First-principles data

Formula  Space group  Functional  Result
Mn2FeCo  Imm2  PBEsol  cell length a 2.757 Å; b lattice parameter 3.949 Å; unit-cell parameter c 7.889 Å; theoretical density 8.687 g/cm^3; mean nearest-neighbour distance 2.392 Å
K₂Au₂SeS₅  C2  HSE06  cell length a 6.492 Å; b lattice parameter 12.39 Å; unit-cell parameter c 7.509 Å; theoretical density 3.963 g/cm^3; mean nearest-neighbour distance 2.390 Å; conventional unit-cell parameter β 99.23 °
Co2PtAl3  P4/mmm  LDA  single-crystal elastic constant C33 265.8 GPa; single-crystal elastic constant C44 121.6 GPa; Hill-averaged Poisson ratio 0.283; longitudinal sound velocity v_l (polycrystalline) 6.169 km s⁻¹; polycrystalline transverse sound velocity 3.394 km s⁻¹; elastic Debye temperature θ_D 492.1 K
PtAgCu6  P4/mmm  SevenNet-0 (machine-learned potential)  compression modulus 135 GPa